HSE06 on r²SCAN+rVV10 geometries run on rock salt AlN with Mg on 4.17% of the cation sites and V on 2.08% of the cation sites, stress-free, one quasi-random Al45Mg2VN48 cell (remark: the same calculation in r2SCAN+rVV10 missed its lab check) finished: energy difference from the wurtzite phase, E − E_wurtzite = 266.2 meV per formula unit
DFT (PBEsol) run on zinc blende ZnO with uncompensated vacancies on 2.08% of the O sites, Zn48O47 supercell, zero stress (remark: not checked against measurements) finished: energy difference from the wurtzite phase, E − E_wurtzite = 12.2 meV per formula unit